First-principles data

crystal	case	theory	remark	nuclear quadrupole coupling constant C_Q of ¹⁷O [MHz]
non-crystalline InGaZnO4 formed by cooling at 270 kelvin per picosecond	O atom (bonded to 1 In and 2 Zn; 3.69 Å from the defect) at an O vacancy holding two H (charge +2; as one H on metal and a hydroxyl; the missing O was bonded to 3 Zn; nearest metals Zn at 1.8 Å, Zn at 2.2 Å, Zn at 2.5 Å, Zn at 3.2 Å and In at 3.7 Å)	LAK on r2SCAN geometries	such values missed their lab check; a learned potential made the glass	4.50